DFT results

RhSi in Pnma, Re on Rh's site / PBEsol on r²SCAN geometries (remark: not checked against measurements) / solution energy (against bulk Re and bulk Rh) 1.61 eV